Computed values

crystal & space group & case & method & remark & result \\
\hline
monoclinic gallium oxide & - & Mo replacing Ga (Mo_Ga), charge 0, spin 3/2, on the Ga site with 6 O at a mean 2.00 Å, about Cs symmetry, nucleus: Ga with 4 O at 1.82 to 1.86 Å, 3.4 Å from the atom with the most spin, mean of 2 alike & PBEsol on HSE06 geometries & - & nuclear quadrupole coupling constant (NQCC) of gallium-69 18.4 MHz; atomic spin population (Voronoi partitioning) 0.007 electrons \\
wurtzite GaN & P63mc & Ca on Ga's site, charge +1, spin 1, about Cs symmetry, nucleus: Ga with 4 N at 1.93 to 1.95 Å, 4.68 Å from the atom with the most spin, mean of 2 alike & DD-PBE0 on HSE06 geometries & the sign means little, as η is near 1 & nuclear quadrupole coupling constant (NQCC) of gallium-69 5.12 MHz \\